With DFT (LDA), we obtain for Sc₃RuGa₂AlZn₂ (Amm2) (remark: doubtful: it includes the strain energy of another functional's geometry) an energy relative to the composition-weighted average of Sc₃RuGa₂Al₃ and Sc₃RuGa₂Zn₃ in their P-62m forms of 0.755 meV/atom.